Calculated properties

## 4H-SiC in P63mc, Ge on Si's site next to O on C's site, 4H polytype, charge +1, spin 1/2, on the hexagonal site of C and the quasi-cubic site of Si, about Cs symmetry, nucleus: Si with 4 C at 1.87 to 1.89 Å, 2.96 Å from the atom with the most spin, mean of 2 alike
r2SCAN on HSE06 geometries results
remark: the isotropic part lacks core polarization
isotropic ²⁹Si hyperfine coupling a: -34.5 MHz
axial ²⁹Si hyperfine coupling b (A∥ = a + 2b): -1.99 MHz

## diamond cubic Si in Fd-3m, C on Si's site next to In on Si's site, charge 0, spin 1/2, about Cs symmetry, nucleus: Si with 4 Si at 2.34 to 2.36 Å, 3.77 Å from the atom with the most spin, mean of 2 alike
DFT-HSE06 results
remark: the cell is far too small for this state; the isotropic part lacks core polarization
isotropic ²⁹Si hyperfine coupling a: -2.44 MHz
axial ²⁹Si hyperfine coupling b (A∥ = a + 2b): -2.48 MHz